Computed values

At the r2SCAN+rVV10//rev-vdW-DF2 level, the reaction N(CH3)2* → CH3NCH2* + H* on Si-terminated Mo3Si(110) precovered with 11.8 Si per nm² (1.35 nm² cell) (remark: not checked against measurements; the surface itself rearranges) shows a reaction energy (each species adsorbed separately) of -0.08 eV.